Computed values

r²SCAN+D3(BJ) gives SbAsTe3 in Pnma a volume of 31 Å³/atom.